Sn5SSe3Te in R3m; HSE06; mean atomic volume: 28.1 Å³/atom
Na4GaBr5 in I4/m; PBEsol (remark: without LO-TO splitting); highest phonon wavenumber at q = 0 (without LO–TO splitting): 160 1/cm
cesium rubidium tin bromide CsRbSn2Br6 in No. 155; evGW@r2SCAN; calculated band gap: 1.95 eV
CdNbAu2 in P4/mmm; HSE06; C13: 118.5 GPa; C33: 167.3 GPa; C44: 61.84 GPa; ν_VRH: 0.366; aggregate compressional wave velocity V_P: 3.692 km/s; transverse sound velocity v_t of the polycrystalline aggregate: 1.698 km/s
AuPbAsO4 in No. 2; EV93; one-third of the trace of the high-frequency dielectric tensor: 4.463; orientationally averaged refractive index in the long-wavelength limit: 2.112
calcium lead telluride Ca4PbTe5 in No. 139; PBEsol; Debye temperature Θ_D from the average sound velocity: 226.9 K
titanium niobium cobalt silicide TiNbCoSi2 in No. 119, under 7.5 GPa; HSE06; calculated band gap: 0.00 eV
barium gold titanium telluride BaAu2TiTe4 in No. 23; mTASK (remark: doubtful); CBM effective mass: 1.19 m_e